Relaxed structures from a DFT study of an ordered monolayer of the thiol C11H22S (R-SH → RS* + H*, R = undec-10-enyl, H* on a surface anion) on bare wurtzite ZnO(10-10)

They can include metastable forms, forms that only their symmetry keeps from distorting, and reference structures, such as a clean host or a free molecule. Many lattices were held, and may come from another functional. Learned potentials proposed many of the starting structures, and made any amorphous part.

A slab (33 C, 66 H, 32 O, 3 S and 32 Zn atoms), relaxed in rev-vdW-DF2 with the first 32 atoms held:
166
Lattice="-9.677 5.1962 0 -3.2257 -5.1962 0 0 0 42" pbc="T T F"
O -4.84 -3.225 1
O -11.292 1.971 1
O -8.066 1.971 1
O -4.84 1.972 1
Zn -11.295 0.163 1.344
Zn -8.07 0.163 1.344
Zn -4.844 0.163 1.344
Zn -1.618 0.163 1.344
Zn -6.453 -2.618 1.815
Zn -3.227 -2.618 1.815
Zn -9.678 2.578 1.815
Zn -6.453 2.578 1.815
O -9.682 -0.655 1.964
O -6.457 -0.655 1.964
O -3.231 -0.655 1.964
O -9.682 4.541 1.964
O -6.449 -3.256 3.765
O -3.223 -3.256 3.765
O -9.674 1.941 3.765
O -6.449 1.941 3.765
Zn -9.678 -0.017 3.878
Zn -6.452 -0.017 3.878
Zn -3.227 -0.017 3.878
Zn -9.678 5.179 3.878
Zn -4.836 -2.64 4.675
Zn -11.287 2.556 4.675
Zn -8.061 2.556 4.675
Zn -4.836 2.556 4.675
O -11.29 -0.666 4.758
O -8.065 -0.666 4.758
O -4.839 -0.666 4.758
O -1.613 -0.666 4.758
O -4.849 -3.27 6.601
Zn -1.613 -0.053 6.647
Zn -11.29 -0.026 6.646
Zn -4.85 -0.033 6.643
O -8.083 1.948 6.581
O -4.83 1.939 6.567
O -11.289 1.961 6.626
Zn -8.052 -0.035 6.654
Zn -6.448 2.564 7.527
Zn -6.471 -2.671 7.6
Zn -3.249 -2.673 7.594
O -6.436 -0.693 7.588
O -3.234 -0.682 7.604
O -9.685 -0.633 7.61
Zn -9.659 2.519 7.633
O -9.675 4.524 7.622
O -6.433 1.867 9.33
Zn -3.253 -0.017 9.43
O -6.511 -3.266 9.493
O -3.275 -3.253 9.513
Zn -9.556 -0.062 9.514
Zn -6.546 -0.089 9.479
Zn -9.661 5.163 9.467
O -9.615 1.956 9.564
O -1.615 -0.743 10.402
O -11.282 -0.719 10.451
O -8.044 -0.736 10.464
O -4.818 -0.73 10.482
Zn -4.875 -2.766 10.62
Zn -11.297 2.421 10.563
Zn -7.936 2.393 10.557
Zn -4.927 2.529 10.565
H -1.731 -0.283 11.292
H -11.208 -0.243 11.329
H -4.824 -0.326 11.38
S -6.488 1.936 12.346
S -2.59 1.368 12.393
H -8.975 -0.981 12.738
S -11.451 1.602 12.652
H -9.745 3.346 12.844
C -9.587 -1.694 13.316
H -7.375 3.924 13.403
C -10.105 2.539 13.508
H -9.257 1.858 13.691
H -4.257 -1.476 13.79
C -5.082 -3.46 14.026
H -4.072 -3.896 14.062
H -5.992 -1.492 14.182
C -5.027 -1.985 14.403
H -8.028 -2.424 14.64
H -1.83 -1.425 14.577
C -9.003 -1.907 14.708
H -2.496 1.192 14.742
C -10.628 3.14 14.806
H -8.095 0.049 14.856
H -9.217 4.783 14.91
H -9.803 0.003 15.316
H -6.443 2.629 15.296
C -8.847 -0.551 15.406
H -10.996 2.323 15.457
C -9.586 3.967 15.562
H -8.708 3.337 15.802
C -4.694 -1.855 15.892
H -3.841 0.136 15.867
H -3.733 -2.366 16.096
H -5.573 0.101 16.211
C -4.62 -0.425 16.418
H -5.459 -2.407 16.473
H -1.372 -0.028 16.608
C -8.465 -0.619 16.884
C -0.48 -0.637 16.851
H -7.503 -1.153 17.008
H -12.026 1.042 17
H -7.597 1.36 16.978
H -9.329 1.308 17.332
H -9.219 -1.218 17.432
C -8.373 0.774 17.509
H -10.52 3.734 17.497
C -12.392 0.215 17.64
H -11.502 -0.393 17.894
C -4.32 -0.381 17.917
H -3.443 1.594 17.94
H -3.372 -0.918 18.116
H -5.177 1.571 18.273
H -5.107 -0.944 18.459
C -4.231 1.034 18.481
H -4.192 -3.776 18.672
C -3.315 -4.405 18.923
C -8.07 0.782 19.006
H -1.965 -2.727 19.15
H -7.241 2.779 19.06
H -7.111 0.265 19.2
H -8.979 2.708 19.387
H -0.478 -0.042 19.545
H -8.844 0.194 19.538
C -8.019 2.193 19.591
C -2.318 -3.592 19.746
H -11.099 0.984 19.944
H -6.339 -2.112 19.985
C -3.946 1.083 19.982
H -2.985 0.573 20.195
H -8.081 -2.177 20.269
C -7.127 -2.682 20.514
H -4.722 0.511 20.528
H -3.725 -2.399 20.894
C -2.883 -3.094 21.077
H -10.13 -0.981 21.108
C -7.733 2.227 21.091
H -6.775 1.716 21.299
H -1.424 -1.518 21.404
H -8.646 4.169 21.442
H -3.303 -3.952 21.639
H -8.507 1.649 21.631
C -7.691 3.654 21.654
C -1.821 -2.4 21.941
C -6.884 -2.589 22.027
H -10.652 2.093 22.076
H -5.884 -2.985 22.277
H -7.967 -0.685 22.314
C -7.021 -1.19 22.549
H -4.391 1.949 22.534
H -1.991 0.1 23.131
C -7.409 3.704 23.125
C -2.322 -1.988 23.291
C -6.097 -0.531 23.252
H -5.133 -0.984 23.501
H -6.48 3.22 23.456
H -6.276 0.486 23.61
C -2.346 -0.733 23.747
H -9.142 4.755 23.755
H -2.69 -2.8 23.933
C -8.199 4.277 24.037
H -2.717 -0.485 24.744
H -11.171 -0.921 25.099

A slab (33 C, 66 H, 32 O, 3 S and 32 Zn atoms), relaxed in rev-vdW-DF2 with the first 32 atoms held:
166
Lattice="12.9026 0 0 0 5.1962 0 0 0 42" pbc="T T F"
O 1.611 1.972 1
O 4.837 1.972 1
O 8.062 1.972 1
O 11.288 1.972 1
Zn 1.607 0.163 1.344
Zn 4.833 0.163 1.344
Zn 8.059 0.163 1.344
Zn 11.284 0.163 1.344
Zn 3.224 2.578 1.815
Zn 6.45 2.578 1.815
Zn 9.675 2.578 1.815
Zn 12.901 2.578 1.815
O 3.22 4.541 1.964
O 6.446 4.541 1.964
O 9.671 4.541 1.964
O 12.897 4.541 1.964
O 0.003 1.941 3.765
O 3.228 1.941 3.765
O 6.454 1.941 3.765
O 9.68 1.941 3.765
Zn -0.001 5.179 3.878
Zn 3.225 5.179 3.878
Zn 6.45 5.179 3.878
Zn 9.676 5.179 3.878
Zn 1.616 2.556 4.675
Zn 4.841 2.556 4.675
Zn 8.067 2.556 4.675
Zn 11.293 2.556 4.675
O 1.612 4.53 4.758
O 4.838 4.53 4.758
O 8.064 4.53 4.758
O 11.289 4.53 4.758
O 8.031 1.935 6.559
O 11.34 1.93 6.575
O 1.617 1.958 6.628
O 4.834 1.958 6.615
Zn 4.826 5.171 6.642
Zn 8.06 5.159 6.642
Zn 11.312 5.144 6.656
Zn 1.597 5.167 6.657
Zn 9.686 2.521 7.485
O 9.666 4.503 7.549
Zn 6.465 2.539 7.591
Zn 3.224 2.552 7.62
O 0.016 4.53 7.638
O 6.437 4.534 7.616
O 3.226 4.551 7.639
Zn 12.897 2.533 7.661
O 9.644 1.855 9.299
Zn 9.791 5.103 9.437
Zn 6.456 5.189 9.446
Zn 3.187 0.006 9.481
O 3.268 1.978 9.543
O 6.519 1.958 9.494
Zn 12.772 5.133 9.546
O 12.86 1.928 9.567
O 1.598 4.458 10.449
O 8.044 4.468 10.443
Zn 8.161 2.394 10.547
Zn 11.154 2.512 10.521
O 11.254 4.44 10.461
O 4.827 4.521 10.472
Zn 1.586 2.434 10.623
Zn 4.883 2.47 10.616
H 8.104 4.849 11.347
H 1.524 4.916 11.343
H 4.898 4.984 11.357
S 9.656 1.899 12.304
S 5.746 1.598 12.52
S 1.771 1.411 12.632
H 10.147 4.177 12.971
H 12.72 2.825 13.102
H 8.416 3.787 13.183
C 9.443 3.413 13.34
H 3.975 2.903 13.525
C 0.549 2.274 13.717
C 4.875 2.417 13.924
H 6.169 4.149 13.981
H 1.855 3.949 14.07
H 12.895 1.497 14.268
H 4.521 1.613 14.59
C 1.283 3.214 14.667
C 5.742 3.411 14.686
C 9.638 3.14 14.826
H 10.634 2.693 15.002
H 12.532 4.557 15.061
H 8.897 2.391 15.163
H 2.029 2.633 15.242
H 6.595 2.888 15.159
H 4.101 4.699 15.244
H 10.279 5.145 15.328
H 8.53 4.919 15.363
C 0.37 3.966 15.634
C 9.488 4.432 15.633
C 4.916 4.145 15.748
H 1.749 0.406 15.936
H 6.266 0.632 15.954
H 12.691 3.249 16.245
H 4.415 3.409 16.406
C 1.165 4.893 16.555
C 5.729 5.112 16.608
H 12.459 1.075 16.987
H 4.091 1.254 17.061
C 9.539 4.229 17.146
H 1.914 4.297 17.113
H 6.515 4.552 17.152
H 10.484 3.721 17.422
C 0.302 0.474 17.545
H 8.728 3.539 17.455
C 4.867 0.686 17.609
H 8.481 0.856 17.632
H 10.237 1.025 17.615
H 1.688 2.108 17.846
C 9.42 0.344 17.921
H 6.233 2.346 17.862
H 12.617 4.961 18.161
H 4.315 5.164 18.246
C 1.11 1.391 18.461
C 5.664 1.64 18.498
H 12.396 2.754 18.912
H 4.037 3.005 18.918
H 1.864 0.791 19.008
H 6.424 1.064 19.061
C 9.454 0.163 19.438
C 0.249 2.158 19.462
C 4.799 2.43 19.48
H 6.181 4.077 19.714
H 10.383 4.824 19.72
H 1.611 3.813 19.755
H 8.624 4.697 19.753
H 8.433 2.002 19.943
H 10.188 2.152 19.866
H 12.579 1.441 20.081
H 4.233 1.73 20.123
C 9.375 1.482 20.205
C 1.054 3.083 20.373
C 5.608 3.382 20.359
H 12.292 4.376 20.809
H 3.967 4.726 20.754
H 1.819 2.502 20.92
H 6.361 2.812 20.933
C 4.745 4.192 21.337
C 0.173 3.836 21.379
H 6.179 0.664 21.523
H 1.558 0.337 21.663
C 9.458 1.313 21.722
H 10.415 0.824 21.99
H 12.55 3.113 22.03
H 4.208 3.513 22.024
H 8.66 0.631 22.071
H 10.153 3.318 22.111
C 5.553 5.184 22.121
H 8.393 3.147 22.223
C 0.938 4.815 22.217
C 9.348 2.649 22.473
C 5.589 0.09 23.452
C 0.928 4.867 23.551
H 6.221 0.827 23.953
C 9.458 2.492 23.959
H 1.514 0.412 24.098
H 0.325 4.172 24.144
H 4.986 4.629 24.087
H 10.362 1.984 24.322
H 7.629 3.409 24.512
C 8.54 2.898 24.84
H 8.669 2.75 25.913

A slab (33 C, 66 H, 32 O, 3 S and 32 Zn atoms), relaxed in rev-vdW-DF2 with the first 32 atoms held:
166
Lattice="-6.4513 5.1962 0 -6.4513 -5.1962 0 0 0 42" pbc="T T F"
O -8.066 -3.225 1
O -4.84 -3.225 1
O -8.066 1.972 1
O -4.84 1.971 1
Zn -11.295 0.163 1.344
Zn -8.07 0.163 1.344
Zn -4.844 0.163 1.344
Zn -1.618 0.163 1.344
Zn -6.453 -2.618 1.815
Zn -9.678 2.578 1.815
Zn -6.453 2.578 1.815
Zn -3.227 2.578 1.815
O -9.682 -0.655 1.964
O -6.457 -0.655 1.964
O -3.231 -0.655 1.964
O -6.457 4.541 1.964
O -6.449 -3.255 3.765
O -9.674 1.941 3.765
O -6.449 1.941 3.765
O -3.223 1.941 3.765
Zn -9.678 -0.017 3.878
Zn -6.452 -0.017 3.878
Zn -3.227 -0.017 3.878
Zn -6.452 5.179 3.878
Zn -8.061 -2.64 4.675
Zn -4.836 -2.64 4.675
Zn -8.061 2.556 4.675
Zn -4.836 2.556 4.675
O -11.29 -0.666 4.758
O -8.065 -0.666 4.758
O -4.839 -0.666 4.758
O -1.613 -0.666 4.758
O -4.816 -3.252 6.596
O -8.081 -3.238 6.621
Zn -8.076 -0.041 6.643
Zn -4.836 -0.03 6.642
Zn -1.628 -0.022 6.645
O -8.065 1.937 6.565
O -4.835 1.951 6.604
Zn -11.281 -0.041 6.657
Zn -6.434 -2.694 7.59
O -9.666 -0.675 7.616
O -6.452 -0.699 7.57
O -3.232 -0.655 7.631
Zn -9.646 2.533 7.597
Zn -3.244 2.537 7.642
Zn -6.473 2.571 7.557
O -6.47 4.563 7.6
Zn -6.487 0.027 9.367
O -6.543 1.962 9.41
O -6.405 -3.279 9.493
Zn -9.769 -0.035 9.497
Zn -3.232 -0.036 9.487
O -9.595 1.934 9.459
Zn -6.392 5.1 9.511
O -3.273 1.936 9.573
O -8.055 -0.719 10.42
O -4.901 -0.736 10.392
Zn -8.037 -2.765 10.541
O -11.284 -0.681 10.456
O -1.638 -0.721 10.51
Zn -4.957 2.61 10.527
Zn -4.797 -2.852 10.562
Zn -8.13 2.431 10.797
H -7.955 -0.353 11.328
H -5.002 -0.315 11.281
H -1.611 -0.198 11.368
S -6.282 1.565 12.196
S -10.083 2.009 12.512
S -7.657 -3.586 12.608
H -9.795 -2.423 12.957
H -5.133 -1.4 13.122
H -3.433 -0.851 13.219
C -4.121 -1.682 13.46
C -8.986 -2.799 13.606
H -7.693 3.771 13.723
H -5.993 4.256 13.727
H -8.034 -0.87 13.852
C -6.318 2.117 13.941
H -2.968 1.605 14.241
C -6.716 3.564 14.196
H -7.033 1.438 14.437
H -5.322 1.908 14.363
C -8.437 -1.683 14.487
H -10.305 -0.65 14.85
C -4.178 -1.902 14.971
H -7.583 -2.078 15.07
H -4.831 -2.768 15.186
H -5.726 -0.428 15.212
H -4.091 0.219 15.342
H -3.174 -2.149 15.364
C -9.499 -1.131 15.437
C -4.727 -0.638 15.637
H -6.607 -4.428 15.717
H -1.826 0.198 15.659
C -6.807 3.804 15.709
H -8.53 0.741 15.922
H -9.964 -1.977 15.982
C -0.841 -0.002 16.122
H -7.487 3.048 16.15
H -5.819 3.617 16.17
C -8.943 -0.139 16.454
H -10.832 0.801 16.929
H -8.095 -0.605 16.993
C -4.836 -0.649 17.16
H -6.305 0.938 17.23
H -4.634 1.493 17.32
H -5.531 -1.449 17.482
C -9.989 0.323 17.464
H -3.853 -0.891 17.61
C -0.951 0.133 17.641
H -7.206 -2.911 17.746
C -5.323 0.704 17.683
H -2.428 1.722 17.669
H -1.632 -0.651 18.027
H -10.415 -0.566 17.971
H -9.04 2.187 18.021
C -7.892 -3.697 18.12
H -6.417 5.117 18.099
C -9.447 1.285 18.519
H -4.92 -3.054 19
H -8.596 0.814 19.048
C -5.434 0.812 19.202
H -6.851 2.449 19.223
H -5.161 2.953 19.224
C -10.511 1.693 19.533
C -7.989 -3.604 19.644
H -6.156 0.063 19.583
H -9.406 -1.965 19.72
H -4.46 0.559 19.664
C -5.861 2.209 19.655
H -7.713 -1.463 19.782
H -10.905 0.78 20.021
H -2.243 0.823 20.015
H -7.008 -3.861 20.086
H -3.202 -1.607 20.131
C -8.421 -2.23 20.151
C -3.575 -2.534 20.609
H -5.545 -1.775 21.022
H -5.622 4.511 20.991
H -9.17 2.223 21.152
C -5.906 2.388 21.171
H -7.307 4.054 21.272
C -4.694 -2.186 21.601
H -6.626 1.679 21.618
H -4.92 2.13 21.6
C -6.27 3.824 21.575
C -8.497 -2.15 21.684
H -9.84 -0.396 21.773
H -9.233 -2.902 22.034
H -5.058 -3.11 22.09
H -7.529 -2.44 22.128
C -8.896 -0.791 22.174
H -3.938 -0.22 22.27
C -4.289 -1.193 22.644
C -8.193 -0.041 23.028
C -6.087 4.111 23.035
H -8.538 0.947 23.344
H -7.244 -0.392 23.446
H -1.561 -0.308 23.466
H -5.102 3.86 23.452
C -7.014 4.641 23.837
C -4.322 -1.41 23.961
H -4.664 -2.367 24.368
H -4.008 -0.651 24.68
H -6.817 4.833 24.893

A slab (22 C, 44 H, 24 O, 2 S and 24 Zn atoms), relaxed in rev-vdW-DF2 with the first 24 atoms held:
116
Lattice="9.677 0 0 0 5.1962 0 0 0 42" pbc="T T F"
O 1.611 1.972 1
O 4.837 1.972 1
O 8.062 1.972 1
Zn 1.607 0.163 1.344
Zn 4.833 0.163 1.344
Zn 8.059 0.163 1.344
Zn 3.224 2.578 1.815
Zn 6.45 2.578 1.815
Zn 9.676 2.578 1.815
O 3.22 4.541 1.964
O 6.446 4.541 1.964
O 9.671 4.541 1.964
O 0.003 1.941 3.765
O 3.228 1.941 3.765
O 6.454 1.941 3.765
Zn -0.001 5.179 3.878
Zn 3.225 5.179 3.878
Zn 6.45 5.179 3.878
Zn 1.616 2.556 4.675
Zn 4.841 2.556 4.675
Zn 8.067 2.556 4.675
O 1.612 4.53 4.758
O 4.838 4.53 4.758
O 8.064 4.53 4.758
O 1.566 1.947 6.575
O 4.901 1.939 6.582
O 8.062 1.957 6.637
Zn 1.604 5.169 6.639
Zn 4.873 5.154 6.654
Zn 8.047 5.166 6.652
Zn 3.236 2.541 7.457
O 3.22 4.522 7.54
Zn -0.001 2.541 7.631
O 9.673 4.536 7.617
Zn 6.456 2.541 7.676
O 6.469 4.539 7.654
O 3.219 1.886 9.279
Zn 3.353 5.131 9.418
Zn 9.643 5.191 9.444
O 6.431 1.945 9.602
O 0.041 1.964 9.572
Zn 6.356 5.146 9.562
O 8.072 4.449 10.445
O 1.599 4.498 10.411
Zn 1.735 2.429 10.485
Zn 4.724 2.558 10.499
O 4.811 4.489 10.462
Zn 8.04 2.437 10.682
H 1.628 4.851 11.326
H 8.152 4.943 11.327
S 3.217 2.008 12.277
S 8.523 1.367 12.631
H 3.158 4.425 12.564
H 6.162 0.873 13.083
C 3.081 3.566 13.246
H 0.929 3.37 13.461
C 7.014 1.235 13.684
H 6.31 3.281 13.677
H 3.976 3.61 13.882
H 1.402 0.51 14.088
C 1.815 3.582 14.092
H 7.257 0.447 14.418
C 6.666 2.53 14.411
H 1.863 2.753 14.821
C 1.604 4.908 14.824
H 7.586 2.951 14.859
H 4.696 1.891 15.067
H 9.223 4.465 15.295
H 2.533 0.005 15.353
C 5.618 2.319 15.509
H 4.99 4.397 15.562
H 9.473 1.691 15.741
C 0.451 4.829 15.822
H 5.989 1.559 16.223
C 5.281 3.601 16.275
C 0.135 0.963 16.503
H 0.683 4.066 16.59
H 3.26 3.039 16.811
H 6.195 3.973 16.778
H 1.066 1.384 16.935
H 7.833 0.404 17.178
H 3.542 0.298 17.331
C 4.172 3.423 17.313
C 8.762 0.834 17.605
H 8.052 2.881 17.565
H 4.469 2.645 18.042
C 3.833 4.713 18.059
C 8.435 2.153 18.305
H 9.113 0.1 18.356
H 1.814 4.151 18.601
H 4.745 5.093 18.561
H 9.372 2.592 18.701
H 6.473 1.609 19.05
H 2.02 1.398 19.087
C 2.723 4.546 19.096
C 7.432 1.996 19.447
H 6.772 4.073 19.541
C 2.378 0.65 19.82
H 3.027 3.781 19.836
H 7.8 1.23 20.157
C 7.177 3.298 20.217
H 3.291 1.084 20.272
H 0.412 0.022 20.454
H 8.155 3.678 20.578
C 1.319 0.464 20.917
H 0.582 2.546 20.937
H 4.956 4.747 21.062
C 6.265 3.111 21.393
C 0.955 1.749 21.594
C 5.217 3.887 21.685
H 1.68 4.93 21.664
H 6.506 2.265 22.05
H 4.589 3.702 22.559
C 1.072 1.994 22.902
H 0.797 2.958 23.334
H 1.445 1.231 23.591

A slab (22 C, 44 H, 24 O, 2 S and 24 Zn atoms), relaxed in rev-vdW-DF2 with the first 24 atoms held:
116
Lattice="-6.4513 5.1962 0 -3.2257 -5.1962 0 0 0 42" pbc="T T F"
O -4.84 -3.225 1
O -8.066 1.972 1
O -4.84 1.972 1
Zn -8.07 0.163 1.344
Zn -4.844 0.163 1.344
Zn -1.618 0.163 1.344
Zn -3.227 -2.618 1.815
Zn -6.453 2.578 1.815
Zn -3.227 2.578 1.815
O -6.457 -0.655 1.964
O -3.231 -0.655 1.964
O -6.457 4.541 1.964
O -3.223 -3.256 3.765
O -6.449 1.941 3.765
O -3.223 1.941 3.765
Zn -6.452 -0.017 3.878
Zn -3.227 -0.017 3.878
Zn -6.452 5.179 3.878
Zn -4.836 -2.64 4.675
Zn -8.061 2.556 4.675
Zn -4.836 2.556 4.675
O -8.065 -0.666 4.758
O -4.839 -0.666 4.758
O -1.613 -0.666 4.758
O -4.837 -3.238 6.633
Zn -8.052 -0.026 6.646
Zn -4.838 -0.045 6.648
Zn -1.629 -0.021 6.645
O -4.812 1.934 6.579
O -8.1 1.955 6.581
Zn -6.452 2.586 7.48
Zn -3.223 -2.667 7.647
O -6.441 -0.703 7.569
O -3.23 -0.663 7.642
Zn -3.236 2.517 7.636
O -6.462 4.576 7.592
O -6.463 1.892 9.286
Zn -6.537 -0.063 9.436
Zn -9.574 -0.019 9.483
Zn -3.239 -0.032 9.489
O -3.198 -3.207 9.591
O -3.273 1.933 9.575
O -8.047 -0.678 10.421
O -1.599 -0.713 10.426
O -4.86 -0.734 10.472
Zn -7.949 2.412 10.544
Zn -4.977 2.603 10.458
Zn -4.88 -2.798 10.661
H -1.483 -0.208 11.285
H -4.947 -0.344 11.369
S -6.402 1.956 12.274
H -3.864 1.187 12.647
S -4.66 -3.696 12.737
H -3.008 -0.368 12.84
H -6.786 4.262 12.962
C -3.039 0.686 13.177
H -5.124 3.758 13.257
C -6.174 3.44 13.362
H -5.41 0.233 14.405
H -2.217 -2.11 14.466
H -4.393 -1.169 14.743
C -3.315 0.714 14.678
H -7.913 1.509 14.681
C -6.524 3.167 14.818
C -4.561 -0.112 15.027
H -3.446 1.764 15.002
C -7.901 2.55 15.057
H -2.436 0.326 15.227
H -5.752 2.525 15.279
H -6.465 4.142 15.341
H -7.022 -0.56 16.129
H -3.911 -3.131 16.191
C -1.834 -2.624 16.538
C -4.958 -0.033 16.502
H -2.892 -4.502 16.641
H -6.005 -1.921 16.621
C -6.209 -0.852 16.824
H -5.132 1.025 16.78
C -3.087 -3.434 16.865
H -1.979 -1.573 16.858
H -4.117 -0.378 17.133
H -7.438 2.189 17.14
H -2.336 1.24 17.949
H -5.495 3.84 17.861
C -3.537 -3.298 18.32
C -6.701 -0.697 18.265
H -6.963 0.363 18.449
H -4.41 2.558 18.408
H -3.789 -2.24 18.526
H -1.244 -0.043 18.48
C -4.683 3.617 18.581
C -1.513 1.017 18.656
H -2.696 -3.548 18.996
H -5.879 -0.934 18.968
H -7.2 3.097 19.497
H -4.007 0.491 19.591
C -5.221 3.768 20.004
C -2.029 1.172 20.087
H -6.14 1.8 20.075
H -2.954 -0.794 20.212
H -8.737 -0.375 20.186
H -5.536 -2.97 20.27
C -6.428 2.851 20.255
C -3.238 0.264 20.359
H -4.422 3.543 20.735
H -1.22 0.944 20.807
C -7.03 2.974 21.621
C -3.847 0.435 21.717
H -0.859 -1.209 21.941
H -4.127 1.46 21.995
H -6.981 0.925 22.169
H -3.816 -1.592 22.352
C -7.253 1.948 22.448
C -4.081 -0.555 22.582
H -7.706 2.09 23.431
H -4.546 -0.364 23.552

A slab (22 C, 44 H, 24 O, 2 S and 24 Zn atoms), relaxed in rev-vdW-DF2 with the first 24 atoms held:
116
Lattice="9.677 0 0 0 5.1962 0 0 0 42" pbc="T T F"
O 1.611 1.972 1
O 4.837 1.972 1
O 8.062 1.972 1
Zn 1.607 0.163 1.344
Zn 4.833 0.163 1.344
Zn 8.059 0.163 1.344
Zn 3.224 2.578 1.815
Zn 6.45 2.578 1.815
Zn 9.676 2.578 1.815
O 3.22 4.541 1.964
O 6.446 4.541 1.964
O 9.671 4.541 1.964
O 0.003 1.941 3.765
O 3.228 1.941 3.765
O 6.454 1.941 3.765
Zn -0.001 5.179 3.878
Zn 3.225 5.179 3.878
Zn 6.45 5.179 3.878
Zn 1.616 2.556 4.675
Zn 4.841 2.556 4.675
Zn 8.067 2.556 4.675
O 1.612 4.53 4.758
O 4.838 4.53 4.758
O 8.064 4.53 4.758
O 1.637 1.948 6.605
O 4.807 1.942 6.585
O 8.087 1.94 6.592
Zn 4.83 5.158 6.65
Zn 1.616 5.161 6.652
Zn 8.076 5.151 6.656
Zn 6.439 2.535 7.52
Zn 0.025 2.54 7.587
Zn 3.231 2.544 7.629
O 0.016 4.532 7.615
O 3.225 4.539 7.639
O 6.443 4.522 7.58
O 6.414 1.897 9.389
O 0.028 1.925 9.492
O 3.25 1.958 9.539
Zn 6.526 5.122 9.479
Zn 9.6 5.141 9.518
Zn 3.221 5.182 9.491
Zn 8.015 2.615 10.217
O 1.609 4.454 10.448
O 4.829 4.462 10.436
O 8.058 4.489 10.451
Zn 1.632 2.433 10.634
Zn 4.864 2.444 10.624
H 1.518 4.933 11.335
H 4.993 4.945 11.307
S 5.835 1.463 12.398
H 9.077 2.693 12.429
S 1.501 1.435 12.652
C 9.56 2.116 13.24
H 8.892 1.272 13.472
H 3.84 3.592 13.478
H 3.937 1.124 13.839
C 4.85 1.73 13.922
H 8.156 4.417 14.022
H 0.878 3.766 14.205
C 4.478 3.164 14.276
H 5.384 3.795 14.34
C 0.087 3.029 14.443
H 5.464 1.294 14.728
C 8.497 3.78 14.861
H 7.673 3.066 15.05
H 0.467 2.428 15.293
H 2.679 5.056 15.399
H 2.813 2.53 15.487
C 3.715 3.158 15.606
H 7.343 1.015 15.663
H 9.63 0.074 15.944
C 3.309 4.529 16.142
C 8.739 4.632 16.108
H 4.212 5.157 16.277
H 4.335 2.65 16.37
C 7.558 0.32 16.497
H 6.648 4.895 16.618
H 8.995 3.968 16.958
H 6.442 2.739 17.294
H 1.628 3.855 17.326
H 1.625 1.183 17.419
C 2.564 4.425 17.473
H 8.715 1.734 17.659
C 7.795 1.126 17.775
C 2.244 0.579 18.113
C 6.623 2.037 18.131
H 5.701 1.427 18.218
H 3.169 3.828 18.181
H 3.184 1.151 18.251
H 7.995 0.434 18.615
H 5.431 4.388 18.847
H 7.72 3.464 19.341
H 0.583 5.088 19.318
H 0.624 2.421 19.444
C 6.81 2.836 19.42
C 1.53 0.45 19.457
C 5.595 3.724 19.722
H 4.691 3.092 19.808
C 1.235 1.794 20.121
H 2.146 5.031 20.142
H 6.981 2.15 20.27
H 2.182 2.344 20.278
C 5.736 4.561 20.956
H 6.645 5.175 21.02
H 9.234 1.115 21.299
C 0.516 1.644 21.471
H 9.27 3.65 21.6
H 3.932 4.013 21.935
C 4.85 4.611 21.955
H 1.118 0.999 22.136
C 0.252 2.957 22.141
H 5.007 0.052 22.828
C 0.774 3.337 23.31
H 0.557 4.313 23.748
H 1.434 2.674 23.878

A slab (11 C, 22 H, 16 O, 1 S and 16 Zn atoms), relaxed in rev-vdW-DF2 with the first 16 atoms held:
66
Lattice="6.4513 0 0 0 5.1962 0 0 0 42" pbc="T T F"
O 1.611 1.972 1
O 4.837 1.972 1
Zn 1.607 0.163 1.344
Zn 4.833 0.163 1.344
Zn 3.224 2.578 1.815
Zn 6.45 2.578 1.815
O 3.22 4.541 1.964
O 6.446 4.541 1.964
O 0.003 1.941 3.765
O 3.228 1.941 3.765
Zn 3.225 5.179 3.878
Zn 6.45 5.179 3.878
Zn 1.616 2.556 4.675
Zn 4.841 2.556 4.675
O 1.612 4.53 4.758
O 4.838 4.53 4.758
O 1.674 1.948 6.596
O 4.786 1.94 6.591
Zn 4.807 5.154 6.65
Zn 1.642 5.165 6.656
Zn 0.001 2.54 7.462
O 0.003 4.521 7.537
Zn 3.236 2.541 7.684
O 3.22 4.539 7.678
O 6.448 1.889 9.297
Zn 6.325 5.121 9.408
Zn 3.341 5.147 9.576
O 3.252 1.952 9.651
O 1.587 4.491 10.406
Zn 1.526 2.416 10.459
Zn 4.991 2.571 10.541
O 4.877 4.493 10.504
H 1.476 4.857 11.31
S 0.139 1.861 12.286
H 2.574 3.555 12.711
H 0.121 4.179 13.017
C 0.543 3.246 13.426
C 2.045 3.368 13.668
H 4.362 4.917 13.857
H 2.44 2.403 14.037
H 1.946 0.235 14.3
H 0.021 3.039 14.375
C 2.394 4.483 14.653
C 3.901 4.66 14.831
H 4.344 3.69 15.133
H 6.27 0.915 15.183
H 3.862 1.504 15.544
H 1.926 4.271 15.633
C 4.258 0.524 15.871
C 5.757 0.65 16.127
H 6.161 4.859 16.422
H 1.629 2.094 16.491
H 3.746 0.298 16.826
H 5.647 2.654 16.927
C 6.086 1.676 17.21
C 1.13 1.857 17.45
H 3.453 3.402 17.669
H 1.579 0.908 17.798
H 0.946 3.894 18.124
H 5.585 1.387 18.154
C 1.445 2.964 18.466
C 2.914 3.218 18.609
H 1.006 2.717 19.449
C 3.598 3.224 19.755
H 4.672 3.418 19.778
H 3.108 3.038 20.715
